Crystal & Space group & System & Method & Result \\
\hline
CuSiO3 & Pmn21 & at 1 GPa & PBE+D3(BJ) & volume strain εV -2.796 % \\
CdZn2In2O6 & R3m & -1.6% biaxial strain parallel to (11-20) & GGA-PBEsol & effective mass of electrons 0.12 m0 \\